Task: estimate the result of a mean-field microkinetic model on rev-vdW-DF2 (worse than guessing on published processes) for thermal ALD of TiSi2 on Si-terminated C49-TiSi2(021) (axes a < c < b) from Ti(N(CH3)2)2Cl2, then SiH3Cl (doses: 10 Pa for 2 s then 100 Pa for 10 s, with 5 s purges) (remark: this model missed its lab check; growth from the precursor alone may be false; the model has no sink for the precursor's carbon, so any that stays limits growth; some by-products' volatility is assumed; no growth of TiSi2, with solid SiC favoured; that may be false, as this functional puts deposition too far uphill; not yet steady).
Answer: net number of Si atoms deposited per unit area per cycle at 200 °C 0.0057 atoms/nm² and net number of Ti atoms deposited per unit area per cycle at 200 °C 0.00 atoms/nm²

Q: What does a mean-field microkinetic model on rev-vdW-DF2 (worse than guessing on published processes) give for thermal ALD of Ti5Si3 on Si/Ti-terminated Ti5Si3(0001) from Ti(C6H6)2, then Si3H8 (doses: 10 Pa for 2 s then 100 Pa for 10 s, with 5 s purges) (remark: this model missed its lab check; growth from the precursor alone may be false; the model has no sink for the precursor's carbon, so any that stays limits growth; no growth of Ti5Si3; that may be false, as this functional puts deposition too far uphill; the lack of growth may be false, as a ligand can't leave in the model)?
A: The net number of Si atoms deposited per unit area per cycle at 100 °C is 0.00 atoms/nm² and the net number of Ti atoms deposited per unit area per cycle at 100 °C is 0.00 atoms/nm².

Q: What does a mean-field microkinetic model on r²SCAN+rVV10//rev-vdW-DF2 (worse than guessing on published processes) give for thermal ALD of ZrSi2 on Si-terminated ZrSi2(021) (axes c < a < b) from Zr(N(CH3)2)4, then SiH4, then H2 (doses: 10 Pa for 2 s then 100 Pa for 10 s then 100 Pa for 10 s, with 5 s purges) (remark: this model missed its lab check; growth from the precursor alone may be false; the model has no sink for the precursor's carbon, so any that stays limits growth; no growth of ZrSi2, with solid Si3N4 favoured; that may be false, as this functional puts deposition too far uphill)?
A: The net number of Si atoms deposited per unit area per cycle at 100 °C is 0.00 atoms/nm² and the net number of Zr atoms deposited per unit area per cycle at 100 °C is 0.00 atoms/nm².

Task: estimate the result of a mean-field microkinetic model on r²SCAN+rVV10//rev-vdW-DF2 (worse than guessing on published processes) for WOF₄/SiH₂I₂ thermal ALD of WSi₂ (WOF₄ dosed first) on Si-terminated t-WSi₂(112) (t = tetragonal) (doses: 10 Pa for 2 s then 100 Pa for 10 s, with 5 s purges) (remark: this model missed its lab check; some by-products' volatility is assumed; saturation is unsure, as dense layers rebuild the surface; no growth of WSi2, with solid SiO2 favoured; that may be false, as this functional puts deposition too far uphill).
Answer: net number of Si atoms deposited per unit area per cycle at 200 °C -0.0065 atoms/nm², net number of W atoms deposited per unit area per cycle at 200 °C 0.0066 atoms/nm², net number of Si atoms deposited per unit area per cycle at 300 °C 0.00 atoms/nm² and net number of W atoms deposited per unit area per cycle at 300 °C 0.025 atoms/nm²